DFT results

1. zinc-blende indium monoarsenide [F-43m], F_As, neutral, off-site F, vacancy–interstitial-like, defect concentration 1×10²⁰ cm⁻³: r2SCAN + T-matrix and Boltzmann transport (remark: this method missed its lab check; the host's gap nearly or wholly closes in this functional; rough, as a distortion around the defect is nearly unstable) lattice thermal conductivity at 300 K with a boundary scattering length of 20 nm 2.25 W/(m K), lattice thermal conductivity at 300 K with a boundary scattering length of 100 nm 3.67 W/(m K), lattice thermal conductivity at 300 K with a boundary scattering length of 1000 nm 5.67 W/(m K)
2. self-trapped-hole peroxide state (q = +2) in low-density amorphous InGaZnO4 (ρ = 5.53 g/cm³), in a few-Å radius around an O site at the VB edge, original nearest neighbors Ga 1.82 Å, Zn 2.03 Å, In 2.05 Å: hybrid DFT (HSE06) (remark: a learned potential made the glass; not checked against measurements, and a related check on crystals missed; one site in one model) (2+/0) thermodynamic transition level below the conduction band edge 1.53 eV, (2+/0) thermodynamic transition level above the valence band edge 1.07 eV
3. thermal ALD of Mo on Mo(110) from Mo((CH3)3CN)2(N(CH3)2)2, then H2O, doses: 10 Pa for 2 s then 100 Pa for 10 s, with 5 s purges: a mean-field microkinetic model on optB88-vdW//rev-vdW-DF2 (worse than guessing on published processes) (remark: this model missed its lab check; the model has no sink for the precursor's carbon, so any that stays limits growth; saturation is unsure, as dense layers rebuild the surface; no growth of Mo, with solid MoO2 favoured; that may be false, as this functional puts deposition too far uphill) net number of Mo atoms deposited per unit area per cycle at 400 °C 0.00 atoms/nm²
4. Zn-Si co-doped h-BN-like AlN (8.33% Zn, 8.33% Si of cation sites), constrained to be planar, Al40Zn4Si4N48 SQS supercell, one configuration, coherent with wurtzite (0001) at +3% biaxial strain: r2SCAN+rVV10 Al effective coordination number 4.1, mean bond length around Al 1.890 Å, Zn effective coordination number 3.9, mean bond length around Zn 1.975 Å, Si effective coordination number 4.1, mean bond length around Si 1.799 Å
5. EtSH adsorbed on fluorinated monoclinic HfO2(001), with 7.6 bridging F per nm², adsorbed as the whole molecule, 0.95 per square nanometre: r2SCAN+rVV10 (remark: one of several forms of this termination; the surface is metastable, as it has a lower form) adsorbate net charge from Bader analysis 0.12 e, vacuum level shift upon adsorption -0.65 eV
6. added chlorine atom in amorphous Ta36Si14N50, in one cell, at the highest saddle of the easiest endless path, with nearby atoms Si 2.12, N 2.29, Ta 2.45, Ta 2.85, Ta 3.09 Å away: DFT (r2SCAN) (remark: a learned potential made the glass; no mode is imaginary here, as the unstable one also moves the host) chlorine vibrational wavenumber in the fixed host (lowest of three modes) 165 cm^-1, vibrational wavenumber of Cl in the frozen host (intermediate of three modes) 343 cm^-1, Cl vib. freq. (highest of 3, fixed host) 418 cm^-1
7. TaI5/hydroxylated α-Al2O3(0001), bridging OH density 15.3 nm⁻², adsorbed as the whole molecule, 0.73 per square nanometre: r2SCAN+rVV10 (remark: a bond of the surface opens) surface deformation energy 6.09 eV, deformation energy of the adsorbate 2.03 eV, adsorbate-surface interaction energy relative to the deformed fragments -9.65 eV, non-local dispersion part of the adsorption energy -0.72 eV, zero-point vibrational energy difference upon adsorption 0.02 eV, highest adsorbate harmonic frequency 165 cm^-1
8. perovskite CaTiO3 with 1 Al for Ti and 1 Nb for Ti in 8 formula units, lowest arrangement found, stress-free, space group P-1, pseudocubic axes a ≤ b ≤ c, single domain at 0 K and fixed strain: r2SCAN+rVV10 with PBEsol's Born charges and ε∞ (remark: this method missed its lab check; r2SCAN+rVV10 overestimates undoped CaTiO3's permittivity) c-axis relative permittivity between −1 and +1 MV/cm 136, induced dipole moment per unit volume along c in a 1 MV/cm field 11.96 μC/cm2, energy storage density at 1 MV/cm along c 4.84 J/cm³